- hydrogen diffusion along the Σ=13 (510)[001] symmetric tilt boundary of body-centred cubic Mo: RPBE (remark: the same calculation in r2SCAN missed its lab check) activation energy including any defect formation (along [001]) 0.32 eV, activation energy including any defect formation (along [1-50]) 1.13 eV, activation energy in the easiest direction minus the bulk's 0.16 eV, activation energy in the easiest direction minus the bulk's, plus the segregation energy -0.79 eV